DFT results

Q: What does HSE06 give for the germanium–phosphorus complex (Ge_Si–P_Si) in alpha-quartz SiO2 (charge 0, spin 1/2, about C1 symmetry, nucleus: O with 1 Si at 1.60 Å and 1 Ge at 1.78 Å, 1.78 Å from the atom with the most spin, the lower in isotropic coupling's size of 2 such) (remark: this charge is never the stable one)?
A: The principal component of A(¹⁷O) with the smallest absolute value is -59.1 MHz, the intermediate-magnitude principal value of the ¹⁷O hyperfine tensor is -59.2 MHz, the oxygen-17 hyperfine interaction tensor eigenvalue farthest from zero is -81.8 MHz and the core contribution to the ¹⁷O Fermi contact term is 4.61 MHz.

Task: estimate the HSE06 result for the oxygen vacancy in Hf1 O4 Si1 (I41/amd) (charge -3, spin 1/2, about Cs symmetry, nucleus: O with 1 Si at 1.78 Å and 2 Hf at 2.05 to 2.17 Å, 3.79 Å from the atom with the most spin, mean of 2 alike) (remark: the state is in doubt).
Answer: principal component of A(¹⁷O) with the smallest absolute value -20.1 MHz, intermediate-magnitude principal value of the ¹⁷O hyperfine tensor -20.4 MHz, oxygen-17 hyperfine interaction tensor eigenvalue farthest from zero -25.0 MHz and core contribution to the ¹⁷O Fermi contact term 0.64 MHz

Task: estimate the HSE06 result for a carbon-on-oxygen substitution in m-HfO2 (charge -1, spin 1/2, on the O site with 4 Hf at a mean 2.20 Å, about C1 symmetry, nucleus: O with 4 Hf at 2.12 to 2.29 Å, 2.68 Å from the atom with the most spin) (remark: this charge is never the stable one).
Answer: principal component of A(¹⁷O) with the smallest absolute value -12.7 MHz, intermediate-magnitude principal value of the ¹⁷O hyperfine tensor -12.9 MHz, oxygen-17 hyperfine interaction tensor eigenvalue farthest from zero -28.7 MHz and core contribution to the ¹⁷O Fermi contact term 4.01 MHz

Task: estimate the HSE06 result for Cu on Al's site in α-Al2O3 (R-3c) (charge +1, spin 1/2, about C1 symmetry, nucleus: O with 3 Al at 1.88 to 1.98 Å and 1 Cu at 1.99 Å, 1.99 Å from the atom with the most spin).
Answer: principal component of A(¹⁷O) with the smallest absolute value -10.5 MHz, intermediate-magnitude principal value of the ¹⁷O hyperfine tensor -10.9 MHz, oxygen-17 hyperfine interaction tensor eigenvalue farthest from zero -104 MHz and core contribution to the ¹⁷O Fermi contact term 25.5 MHz

Q: What does HSE06 give for interstitial N in monoclinic ZrO2 (P21/c) (charge 0, spin 1/2, about C1 symmetry, nucleus: O with 1 N at 1.38 Å and 3 Zr at 2.18 to 2.35 Å, 1.38 Å from the atom with the most spin) (remark: this charge is never the stable one)?
A: The principal component of A(¹⁷O) with the smallest absolute value is 14.2 MHz, the intermediate-magnitude principal value of the ¹⁷O hyperfine tensor is 18.4 MHz, the oxygen-17 hyperfine interaction tensor eigenvalue farthest from zero is -96.9 MHz and the core contribution to the ¹⁷O Fermi contact term is 30.5 MHz.

Task: estimate the HSE06 result for the vacancy–hydrogen complex (V_Zn–H_i) in Ga1 In1 O4 Zn1 (P2/m) (Ga and Zn ordered in rows, charge 0, spin 1/2, about C1 symmetry, nucleus: O with 1 Ga at 1.89 Å and 1 Zn at 2.00 Å, with the most spin) (remark: this charge is never the stable one).
Answer: principal component of A(¹⁷O) with the smallest absolute value 81.1 MHz, intermediate-magnitude principal value of the ¹⁷O hyperfine tensor 82.5 MHz, oxygen-17 hyperfine interaction tensor eigenvalue farthest from zero -305 MHz and core contribution to the ¹⁷O Fermi contact term 110 MHz

Task: estimate the HSE06 result for a manganese-on-gallium substitution in beta-Ga2O3 (C2/m) (charge +1, spin 3/2, on the Ga site with 6 O at a mean 2.00 Å, about Cs symmetry, nucleus: O with 3 Ga at 1.89 to 2.13 Å and 1 Mn at 1.92 Å, 1.92 Å from the atom with the most spin).
Answer: principal component of A(¹⁷O) with the smallest absolute value -1.62 MHz, intermediate-magnitude principal value of the ¹⁷O hyperfine tensor -2.08 MHz, oxygen-17 hyperfine interaction tensor eigenvalue farthest from zero 7.25 MHz and core contribution to the ¹⁷O Fermi contact term -1.91 MHz

Task: estimate the HSE06 result for an iron-on-hafnium substitution in ordered Hf0.5Zr0.5O2 (Pc) (polar orthorhombic phase, Hf and Zr in alternate (001) planes, charge -1, spin 5/2, about C1 symmetry, nucleus: O with 1 Fe at 2.10 Å, 2 Zr at 2.13 to 2.29 Å and 1 Hf at 2.23 Å, 2.1 Å from the atom with the most spin).
Answer: principal component of A(¹⁷O) with the smallest absolute value -6.55 MHz, intermediate-magnitude principal value of the ¹⁷O hyperfine tensor -6.96 MHz, oxygen-17 hyperfine interaction tensor eigenvalue farthest from zero -13.9 MHz and core contribution to the ¹⁷O Fermi contact term 2.08 MHz